Computed values

PET-OMat-S (machine-learned potential) run on hexagonal Al3 C3 Lu1 [P63/mmc], V_Al[0] defect (3-fold site), 56-atom supercell, referenced to the pure elements finished: defect formation energy = 4.8 eV
GGA-PBEsol run on trigonal La1 P2 Rh2 [P3221], La_i[0] defect, 30-atom supercell, referenced to the pure elements finished: defect formation energy = 3.0 eV
MS2 run on Sr2OsO6 [P-3], neutral O interstitial, 27-atom cell, from the pure elements (remark: doubtful: it includes the strain energy of another functional's geometry) finished: defect formation energy = 1.2 eV
HSE run on B1 indium arsenide, V_As[0] defect, supercell of 32 atoms, under arsenic-rich conditions (remark: doubtful: it includes the strain energy of another functional's geometry) finished: defect formation energy = -0.4 eV